compound	space group	case	lab value	method	remark	E<sub>f</sub> [eV atom⁻¹]
F<sub>4</sub>MgZn	Cmmm, No. 65	-	-	PBE+D3(BJ)	doubtful: it includes the strain energy of another functional's geometry	-2.92
AuO<sub>2</sub>	P4<sub>2</sub>/mnm, No. 136	-	-	r2SCAN meta-GGA	doubtful: it includes the strain energy of another functional's geometry	0.07
NiAs-type NiSb	-	-	formation enthalpy -66.2 kJ/mol (γ)	PET-OMat-S (machine-learned potential)	-	-0.26
Hg<sub>2</sub>SSe	R-3m, No. 166	-	-	DFT (PBE)	-	0.01
PtGe2	Pnnm	-	-	AM05	doubtful: it includes the strain energy of another functional's geometry	-0.36
HfO<sub>4</sub>Zr	P2<sub>1</sub>2<sub>1</sub>2, No. 18	-	-	SevenNet-l3i5 (machine-learned potential)	-	-3.43
As<sub>2</sub>Ni<sub>4</sub>V	P4<sub>2</sub>/mnm, No. 136	-	-	DFT (PBE)	-	-0.21
BaZrGe2Si2	Imm2	-	-	DFT (PBE)	-	-0.31
As<sub>6</sub>Ta<sub>5</sub>	P6<sub>3</sub>/mcm, No. 193	-	-	PET-OMAD-S (machine-learned potential)	-	-0.25
AlGaNSb	R3m, No. 160	-	-	DFT (PBE)	-	0.07
Ge<sub>2</sub>SSe	R-3m, No. 166	-	-	rev-vdW-DF2	doubtful: it includes the strain energy of another functional's geometry	-0.34
O<sub>5</sub>Ta<sub>2</sub>	I4/mmm, No. 139	-	O5Ta2 (phase not stated): formation enthalpy -2040 kJ/mol, or -3.02 eV/atom (298 K)	revPBE	doubtful: it includes the strain energy of another functional's geometry	-2.58
Pt2GeSi	Pmc21	-	-	MS2	doubtful: it includes the strain energy of another functional's geometry	-0.50
HfN<sub>2</sub>Zr	Fdd2, No. 43	-	-	DFT (PBE)	-	-1.90
rutile GeO<sub>2</sub>	-	input structure in space group 58, Pnnm	formation enthalpy -580.2 kJ/mol (crII, 298.15 K)	DFT-LDA	-	-2.04
Ag<sub>3</sub>CdSnZn<sub>3</sub>	Pmm2, No. 25	-	-	DFT (PBE)	doubtful: it includes the strain energy of another functional's geometry	0.05
S<sub>3</sub>Se<sub>5</sub>Sn<sub>4</sub>	Cm, No. 8	-	-	PBEsol+D3	doubtful: it includes the strain energy of another functional's geometry	-0.41
Pb<sub>3</sub>SnTe<sub>4</sub>	R3m, No. 160	-	-	DFT (PBEsol)	-	-0.35
Al<sub>2</sub>NP	R3m, No. 160	-	-	rVV10	-	-0.74
Ir5CoSi2Ge	Pm	-	-	DFT (PBEsol)	-	-0.29
rock-salt NaBr	Fm-3m	-	formation enthalpy -86 kcal/mol, or -1.86 eV/atom (298 K)	DFT (PBEsol)	doubtful: the reference from which the result counts may be unsound	-1.69
AuPdSn<sub>8</sub>	C222, No. 21	-	-	DFT (PBE)	-	-0.15
Al<sub>6</sub>AsN<sub>3</sub>P<sub>2</sub>	P31m, No. 157	-	-	DFT-LDA	-	-0.77
NiPTe3	C2/m	-	-	rev-vdW-DF2	-	-0.01
TaW<sub>4</sub>	Fmmm, No. 69	-	-	DFT (PBEsol)	doubtful: it includes the strain energy of another functional's geometry	-0.04
Hf<sub>2</sub>MoN<sub>4</sub>Nb	P3m1, No. 156	-	-	PET-OMat-S (machine-learned potential)	-	-1.03
Ba<sub>2</sub>HfO<sub>6</sub>Zr	P4/mmm, No. 123	-	-	r2SCAN meta-GGA	doubtful: it includes the strain energy of another functional's geometry	-3.70
GeN<sub>4</sub>SiZn<sub>2</sub>	Pc, No. 7	-	-	PET-OMat-S (machine-learned potential)	-	-0.54
Br<sub>6</sub>Cs<sub>2</sub>PbZn	Pmm2, No. 25	-	-	r²SCAN+rVV10	-	-1.63
Hf<sub>2</sub>Te<sub>8</sub>VZr	P-3m1, No. 164	-	-	DFT-LDA	doubtful: it includes the strain energy of another functional's geometry	-0.68
CdHg<sub>4</sub>Te<sub>5</sub>	I-4m2, No. 119	-	-	RPBE	doubtful: it includes the strain energy of another functional's geometry	-0.14
BiCuTe<sub>2</sub>	R3m, No. 160	-	BiCuTe2 (phase not stated): formation enthalpy -61.3 kJ/mol (298 K, EMF)	PET-OMat-S (machine-learned potential)	-	0.00